Calculated properties

We ran DFT (PBEsol) on boundary diffusion of P in hcp Ru along the (10-11)[1-210] symmetric tilt boundary (remark: the same calculation in r2SCAN missed its lab check) and found that its migration barrier of the P_Ru–V_Ru complex in the [1-210] direction is 2.16 eV, its migration barrier of the P_Ru–V_Ru complex in the [10-1-2] direction is 2.60 eV, its diffusion barrier of the P interstitial or interstitialcy along [1-210] is 1.40 eV and its diffusion barrier of the P interstitial or interstitialcy along [10-1-2] is 2.67 eV.